First-principles data

Calculations on FeGa4 [P4/mmm] with hybrid DFT (HSE06) (remark: doubtful) yield a cell volume per atom of 17.8 A^3/atom.
Calculations on CdSn3O4 [I4mm] (at 8 GPa) with DFT (LDA) yield a cell volume per atom of 14.3 A^3/atom.
Calculations on ScYAsSb [R3m] with r²SCAN+D3(BJ) yield a cell volume per atom of 24.5 A^3/atom.
With EAM (force field), we obtain for PtAgCuAl [Pmmm] (+0.8% biaxial strain in the (001) plane) (remark: doubtful: it relaxed to a cell whose proportions differ from the given one's by over 8%) a cell volume per atom of 14.7 A^3/atom.
Calculations on As2InSe4Cl [C2/m] with DFT (PBEsol) yield a cell volume per atom of 24.1 A^3/atom.
With DFT (PBEsol), we obtain for TaHg5 [P4/mmm] a cell volume per atom of 21.2 A^3/atom.
With DFT (PBEsol), we obtain for CoNi2Cu2Al5 [P4mm] a cell volume per atom of 12.1 A^3/atom.
Calculations on Ta7Mo [Pmmm] with DFT (r2SCAN) yield a cell volume per atom of 17.8 A^3/atom.